Calculated properties

ordered Sn₀.₅Si₀.₅O₂ in Cmmm / WC / m_e* 0.27 m_0